Calculated properties

At the ωB97M-V//r²SCAN+rVV10 level, BuPO3H2 adsorbed on amorphous SiO2 with 4.1 F per nm² (coverage 0.69 per nm², intact) (remark: not checked against measurements; one small patch, and a learned potential made the glass; the surface is metastable, as it has a lower form) shows an adsorption energy, defined as E(adsorbate/surface) − E(surface) − E(free adsorbate) of -1.44 eV.
According to RPA+rSE@PBEsol//r²SCAN+rVV10, InMe3 adsorbed on amorphous HfO2 with 6.7 OH per nm² (coverage 0.84 per nm², intact) (remark: not checked against measurements; one small patch, and a learned potential made the glass) has an adsorption energy, defined as E(adsorbate/surface) − E(surface) − E(free adsorbate) of -1.14 eV.
At the HSE06-D3//r²SCAN+rVV10 level, Al(OEt)3 adsorbed on hydroxylated α-Al2O3(0001), with 15.3 bridging OH per nm² (coverage 0.73 per nm², intact) (remark: not checked against measurements; counts from the monomer, though the vapour can be largely dimers) shows an adsorption energy, defined as E(adsorbate/surface) − E(surface) − E(free adsorbate) of -3.00 eV.
At the r²SCAN+rVV10 level, SiH3(NEt2) adsorbed on Si(100)-(2×1), with one H on each dimer atom (coverage 0.85 per nm², intact) (remark: not checked against measurements) shows an adsorption energy, defined as E(adsorbate/surface) − E(surface) − E(free adsorbate) of -0.44 eV.